Simulation summary

Compound  System  Functional  Remark  EA [eV]
ordered Sn₀.₇₅Ge₀.₂₅S  2D form  r2SCAN+rVV10  doubtful  3.52
HfSSe  sheet, -0.5% biaxial strain in its plane  r2SCAN  -  4.93
Mo2SSe3  sheet  LAK  doubtful  3.66
CIPSe  2D form, uniaxially strained by +2% along a shortest lattice vector  rVV10  -  4.62
BiSb5Te9  sheet, +2% uniaxial strain in its plane, at right angles to a shortest lattice vector  HSE06@PBE  -  4.35
CdPSe₃  2D form, ε_biax = +4% in plane  PBEsol  -  4.78
arsenic trisulfide  2D form, uniaxial strain of +2% in the sheet plane, transverse to the shortest primitive vector, no Poisson relaxation  PBEsol  -  3.88
HgGeBr5Cl  sheet  LDA  doubtful  5.63
SbInSe₂Te  2D form, with the lattice vectors of SbGaSe₂Te  PBEsol  doubtful  3.99
gallium trichloride  2D form  PBE  -  4.17
ordered W₀.₅Mo₀.₅O₃  2D form, ε_biax = +1.2% in plane  r2SCAN  doubtful  7.95
hafnium platinum selenide (HfPt₃Se₈)  2D form, ε_biax = +1.6% in plane  PBEsol  -  4.70